{"compound": "low-density a-InGaZnO4 model with ρ = 4.75 g·cm⁻³", "system": "H atom (neighbours Ga at 1.57 Å (which has 3 O), In at 2.17 Å (5 O); nearest O at 2.54 and 2.72 Å) at an O vacancy with one H 3.6 Å away (charge 0; as H on metal; the missing O was bonded to 1 In, 2 Ga and 1 Zn; the metals nearest to the vacant site are Ga at 1.8 Å, Zn at 2.7 Å, Ga at 3.0 Å, Ga at 3.4 Å and Ga at 3.7 Å)", "method": "r²SCAN", "remark": "a learned potential made the glass; this form is never the stable one in HSE06", "spin-up minus spin-down s-electron count in the atomic PAW sphere [electrons]": 0.003}